DFT results

| formula | symmetry | method | result |
|---|---|---|---|
| Sc5Mg4Au | P4/mmm, tetragonal | r2SCAN | volume-specific absorption cross-section σ_abs/V of a small sphere in H₂O (400–700 nm) 24 μm²/μm³; volume-specific absorption cross-section σ_abs/V of a small sphere in H₂O (700–1350 nm) 7.5 μm²/μm³ |
| Cs3LaDy2Se6 | C2/m, monoclinic | r²SCAN+rVV10 | first-neighbor distance r(Dy–Se) 2.89 angstrom; first-neighbor distance r(La–Se) 3.01 angstrom; first-neighbor distance r(Cs–Se) 3.52 angstrom |
| Y2CuInTe4 | Cmcm | r²SCAN+rVV10 | energy spacing of the two uppermost valence bands 0.03 eV |
| V4WRh | C2/m, monoclinic | r2SCAN | average QTAIM atomic volume of V 11.2 Å3; average QTAIM atomic volume of W 18.5 Å3; average QTAIM atomic volume of Rh 18.7 Å3 |
| Ta2Ni3Se8 | Pbam, orthorhombic | r2SCAN | principal EFG component V_zz at the Ta site -15.8 ×10²¹ V/m²; EFG asymmetry (Ta) 0.24; abs(C_Q) for Ta 1213 MHz; highest pure quadrupole resonance frequency of tantalum 258 MHz |
| K2PbHfTe4 | P2/m, monoclinic | HSE06 | theoretical energy gap 0.86 eV |
| Ca2AcNbO6 | Pc, monoclinic | r2SCAN | principal EFG component V_zz at the Ac site -27.0 ×10²¹ V/m²; EFG asymmetry (Ac) 0.22; principal EFG component V_zz at the Nb site -2.25 ×10²¹ V/m²; EFG asymmetry (Nb) 0.95; abs(C_Q) for Nb 17.4 MHz; highest pure quadrupole resonance frequency of niobium 2.68 MHz |
| Mg2MnTiN4 | P2/m, monoclinic | r2SCAN | Weiss temperature θ_W -102 K |
| PdBiSb | P213, cubic | r2SCAN | N(E_F) with SOC 0.34 per eV per atom |
| Li8CdGa2 | R-3m, rhombohedral | r2SCAN | Im ε_inter at ħω = 3 eV 7.4; Im ε_inter at ħω = 5 eV 3.4 |
| KTl2InBr6 | R-3, rhombohedral | r²SCAN+rVV10 | first-neighbor distance r(In–Br) 2.68 angstrom; first-neighbor distance r(K–Br) 3.18 angstrom; first-neighbor distance r(Tl–Br) 3.34 angstrom |
| TlV4O10 | P-1, triclinic | r²SCAN+U | bulk modulus B_0 65 GPa |
| ScV2B6 | P6/mmm, hexagonal | r2SCAN | total magnetic moment per atom 0.00 μB/atom |
| VMo2Se2S4 | P3m1, trigonal | r²SCAN+rVV10 shifted to the HSE06 gap | RI at 589 nm (polarization ⊥ c) 4.67; refractive index at 589 nm for light polarized along c 3.23 |
| TlCu2Te2 | I4/mmm | r2SCAN | volume-specific absorption cross-section σ_abs/V of a small sphere in H₂O (400–700 nm) 6.8 μm²/μm³; volume-specific absorption cross-section σ_abs/V of a small sphere in H₂O (700–1350 nm) 13 μm²/μm³ |
| PaIBr2 | Imm2, orthorhombic | r²SCAN+rVV10 | first-neighbor distance r(Pa–Br) 2.92 angstrom; first-neighbor distance r(Pa–I) 3.10 angstrom |